Simulation summary

crystal & symmetry & theory & remark & E$_{form}$ [eV per atom] \\
\hline
CrCu$_2$ScN & #123 & rev-vdW-DF2 & - & 0.08 \\
Au5In & P4/mmm & DFT-LDA & doubtful: it includes the strain energy of another functional's geometry & -0.03 \\
La$_2$YLuO$_6$ & #187 & MS0 & - & -3.47 \\
Ta10CoIr & C2/m & DFT-LDA & doubtful: it includes the strain energy of another functional's geometry & -0.12 \\
ordered LaCuGe$_{0.5}$Si$_{0.5}$ & #99 & r2SCAN meta-GGA & - & -0.64 \\
ordered BaIn$_{0.5}$Ga$_{1.5}$ & #8 & PET-OMat-S (machine-learned potential) & - & -0.46 \\
Ti6ZnGa & Pm-3 & BEEF-vdW & - & -0.20 \\
Ba2AuN & R-3m & r2SCAN meta-GGA & - & -0.68 \\
ZrInSeS & #160 & DFT (PBEsol) & - & -1.09 \\
Sc4AsP2Te & Cmmm & DFT-LDA & doubtful: it includes the strain energy of another functional's geometry & -1.46 \\
Zr4Te7Se & P3m1 & HSE06+D3(BJ) & doubtful: it includes the strain energy of another functional's geometry & -1.08 \\
Cs$_5$AuO$_2$Te & #123 & DFT (PBEsol) & - & -1.06 \\